V substituting for Cu in CuSiO3 in Pmma (25% V) was studied in r²SCAN+D3(BJ) (remark: not the ground state; doubtful), where its volume change per atom equals 1.847 %.

Within r2SCAN, In substituting for Cu (In(Cu)) in L10 AuCu (1 of 16 replaced) is found to have a volume change per atom of 2.061 %.

Within r2SCAN, Si substituting for Bi (site 2 of 3) in Bi2S3 in P-1 (1 in 12) is found to have a volume change per atom of 0.084 %.

Within r2SCAN, H substituting for O (H(O)) (4-fold site) in calcium scandium molybdenum oxide (CaSc₂MoO₆) in R3, No. 146 (1 of 24 replaced) (remark: doubtful: the cells may differ in a second way, such as a distortion that only some of them made, so their differences needn't come from the stated change) is found to have a volume change per atom of 0.485 %.

Au substituting for W in tetragonal WO3 in P4/ncc (1 in 8) was studied in r2SCAN, where its volume change per atom equals -0.930 %.

Within PBEsol, Re substituting for Ge (Re(Ge)) in cristobalite-like GeSe₂ in I4̄2d, No. 122 (1 of 10 replaced) (remark: doubtful) is found to have a volume change per atom of -1.269 %.

Co substituting for Cu (Co(Cu)) in copper gallium oxide (Cu₆GaO₈) in I4/mmm, No. 139 (1 of 12 replaced) was studied in r2SCAN (remark: doubtful: the cells may be in different spin or electronic states, so their differences needn't come from the stated change), where its volume change per atom equals 0.136 %.

Within PBEsol, Al substituting for Tl in PdTl2Cl6 in Fm-3m (1 in 8) is found to have a volume change per atom of 8.144 %.

Within r2SCAN, Se substituting for Hg (Se(Hg)) in copper mercury tin telluride (Cu₂HgSnTe₄) in I4̄2m, No. 121 (1 of 4 replaced) (remark: doubtful: the k-mesh, or the interpolation on it, may be too coarse) is found to have a volume change per atom of 0.169 %.

Au substituting for Pt (Au(Pt)) in Ti-Co-Pt compound TiCo₂Pt in P4/mmm, No. 123 (with 12.5% gold) was studied in r2SCAN (remark: doubtful: the cells may be in different spin or electronic states, so their differences needn't come from the stated change), where its volume change per atom equals 3.987 %.

Within HSE06, Pb substituting for Sn in ZnSnPAs in I212121 (25% Pb) (remark: doubtful) is found to have a volume change per atom of 1.252 %.

Within HSE06, Se substituting for O (Se(O)) (next to 3 Nb) in R-Nb₂O₅ in C2/m, No. 12 (1 of 30 replaced) is found to have a volume change per atom of 1.530 %.

Cd substituting for Cu (Cd(Cu)) (next to 4 Cu, 2 Fe and 8 Hf) in Hf-Fe-Cu compound Hf₄FeCu₃ in Pmmm, No. 47 (1 of 12 replaced) was studied in r2SCAN, where its volume change per atom equals 1.731 %.

Au substituting for Ag in Mg2NiAg in P4/mmm (1 in 8) was studied in r2SCAN, where its volume change per atom equals -0.498 %.

Within r2SCAN, Sb substituting for Fe (Sb(Fe)) in iron boride (FeB) in Cmcm, No. 63 (1 of 12 replaced) (remark: doubtful: two programs disagree under PBEsol) is found to have a volume change per atom of 5.098 %.

Au substituting for Zn (site 2 of 5) in Ca2Zn7Ga in P-4m2 (7.14% Au) was studied in r2SCAN, where its volume change per atom equals 0.665 %.